First-principles data

TiN(111) terminated by a full O overlayer where the next N plane would sit, with one H per three O, tricarbonyl(trimethylenemethane)ruthenium adsorbed on a full inhibitor layer of 3-hexyne (bound by hexyne + H* → C6H11*; 3.1 per nm²), less one molecule per cell,, cell footprint 1.62 nm²
functional: transition-state theory on optB88-vdW//r2SCAN+rVV10
remark: not checked against measurements; with estimated vibrations
log10 of the rate constant of molecular desorption in s⁻¹ (150 °C): 11.1
log10 of the rate constant of molecular desorption in s⁻¹ (250 °C): 12.4

a-HfO₂ with an OH site density of 6.7 sites/nm², reaction O-H* + HfCl4 → O-HfCl3* + HCl at a full inhibitor layer of pinacolborane (bound by HBpin + H* → BC6H12O2* + H2; 3.3 per nm²), less one molecule per cell,, in-plane cell area 1.19 nm², pressure of the gas 10 Pa
functional: transition-state theory on HSE06-D3(BJ)//r2SCAN+rVV10
remark: not checked against measurements; one patch of a glass that a learned potential made; the rate leaves out the wait in a deeper state, so may be far too fast; with estimated vibrations
Arrhenius activation energy of desorption of the gaseous product (250 °C): 0.24 eV
log10 of the rate constant of desorption of the gaseous product in s⁻¹ (250 °C): 11.9

disordered RuO₂ on Ru(0001) with an OH density of 3.8 nm⁻² (ruthenium native-oxide model), reaction AlMe2(OiPr) → AlMe(OiPr)* + Me* (AlMe2(OiPr) = isopropoxodimethylaluminium), cell footprint 1.57 nm²
functional: rev-vdW-DF2//r2SCAN+rVV10
remark: r2SCAN+rVV10 missed its lab check on barriers; a higher saddle may lie on the way; a structure isn't fully relaxed; its electronic state is in doubt; one patch of a glass that a learned potential made; the reference surface relaxed to a lower form
transition-state energy (relative to the separated reactants): -2.60 eV

bare W(110), MoCl5 adsorbed on a full inhibitor layer of acetone (bound by acetone → C3H5O* + ½ H2; 4.7 per nm²), less one molecule per cell,, 1.48 nm² cell
functional: r2SCAN+rVV10
remark: the inhibitors move aside, over an unknown barrier
shortest distance from the molecule's Cl to the surface's W: 2.40 Å
shortest distance from the molecule's Mo to the surface's W: 2.81 Å
height of the precursor's Mo above the undisturbed layer's top heavy atom: -0.8 Å
net Bader charge of the adsorbed molecule: -1.51 e

bare Ru(0001), reaction Hf(MeCp)2Me2 → Hf(MeCp)2Me* + Me* (Hf(MeCp)2Me2 = dimethylbis(methylcyclopentadienyl)hafnium), 1.57 nm² cell, gas at 10 Pa
functional: transition-state theory on r2SCAN+rVV10
remark: this method missed its lab check on sticking probabilities; a higher saddle may lie on the way; a lower path may exist; the adsorbed molecule has a nearly broken bond; with estimated vibrations
log10 of the prefactor of the reaction from the adsorbed state in s⁻¹ (250 °C): 14.0
log10 of the rate constant of the reaction from the adsorbed state in s⁻¹ (250 °C): 10.0

bare Cu(111) surface, HfCl4 adsorbed on a full inhibitor layer of phenol (bound by phenol → C6H5O* + ½ H2; 4.7 per nm²), cell footprint 1.48 nm²
functional: rev-vdW-DF2//r2SCAN+rVV10
remark: not checked against measurements
molecular adsorption energy (negative if bound): -0.35 eV

a-SiO₂ with an OH site density of 4.1 sites/nm², reaction O-[C3H9Si]* + Ru(acac)3 → O-Ru(acac)2* + [C3H9Si]acac (Ru(acac)3 = tris(acetylacetonato)ruthenium) at a full inhibitor layer of (dimethylamino)trimethylsilane (bound by SiMe3(NMe2) + H* → SiC3H9* + C2H7N; 2.8 per nm²), less one molecule per cell,, in-plane cell area 1.45 nm², pressure of the gas 10 Pa
functional: transition-state theory on optB88-vdW//r2SCAN+rVV10
remark: not checked against measurements; a higher saddle may lie on the way; crowded by its periodic images; one patch of a glass that a learned potential made; the slab has a lower form; with estimated vibrations
log10 of the net rate per site in s⁻¹, ignoring competing reactions (150 °C): -30.4
log10 of the net rate per site in s⁻¹, ignoring competing reactions (250 °C): -25.5
log10 of the net rate per site in s⁻¹, ignoring competing reactions (350 °C): -22.1

bare C54-TiSi₂(001) slab, H2O adsorbed on a full inhibitor layer of trimethoxy(propyl)silane (bound by Si(nPr)(OMe)3 → SiC5H13O2* + CH3O*; 1.3 per nm²), cell footprint 1.57 nm²
functional: r2SCAN+rVV10
remark: the slab has a lower form
change in the cell's dipole moment on adsorption (positive if its positive end points outward): 0.01 e Å
change in work function on adsorption: -0.02 eV
zero-point correction to the adsorption energy: 0.08 eV
harmonic entropy of adsorption (250 °C, 1 bar): -139 J/(mol K)

a-InGaZnO₄ with an OH site density of 6.9 sites/nm², methoxo(methyl)bis(methylcyclopentadienyl)hafnium adsorbed, in-plane cell area 1.16 nm², pressure of the gas 10 Pa
functional: transition-state theory on rev-vdW-DF2//r2SCAN+rVV10
remark: not checked against measurements; one patch of a glass that a learned potential made; the slab has a lower form
log10 of the equilibrium fractional coverage by the intact molecule, ignoring reactions (250 °C): -6.4

amorphous Si3N4 with 4.3 NH2 and 4.3 NH per nm², reaction CCTBA → Co2(CO)5(C6H10)* + CO (CCTBA = dicobalt hexacarbonyl tert-butylacetylene), 1.16 nm² cell
functional: optB88-vdW//r2SCAN+rVV10
remark: not checked against measurements; its edge-sharing tetrahedra may be unusually reactive; one patch of a glass that a learned potential made; the reference surface relaxed to a lower form; the slab has a lower form
reaction energy (from the separated reactants to the adsorbed products): -0.46 eV
reaction energy (from the separated reactants to the separated products): -0.15 eV
desorption energy of the gaseous product: 0.31 eV

H-passivated Si(100)-2×1 with each dimer atom bonded to one H, reaction NiCp2 → NiC10H10* (in which the surface's Si-Si bond parts; NiCp2 = bis(cyclopentadienyl)nickel), cell footprint 1.18 nm²
functional: rev-vdW-DF2//r2SCAN+rVV10
remark: r2SCAN+rVV10 missed its lab check on barriers; a spin crossing wasn't calculated; its electronic state is in doubt
activation barrier (from the adsorbed state): 1.43 eV
transition-state energy (relative to the separated reactants): 0.95 eV

Si₀.₅Ge₀.₅(100) terminated with OH on the Si atom and H on the Ge atom of every dimer, on alternate sides of the row, reaction O-H* + Hf(NMe2)4 → O-Hf(NMe2)3* + HNMe2 (Hf(NMe2)4 = tetrakis(dimethylamido)hafnium), in-plane cell area 1.22 nm², pressure of the gas 10 Pa
functional: transition-state theory on HSE06-D3(BJ)//r2SCAN+rVV10
remark: r2SCAN+rVV10 missed its lab check on sticking probabilities; an upper limit; no saddle was found; one random arrangement of the alloy
log10 of the net rate per site in s⁻¹, ignoring competing reactions (150 °C): 4.1
log10 of the net rate per site in s⁻¹, ignoring competing reactions (250 °C): 4.1
log10 of the net rate per site in s⁻¹, ignoring competing reactions (350 °C): 4.0
log10 of the net rate per site in s⁻¹, ignoring competing reactions (450 °C): 4.0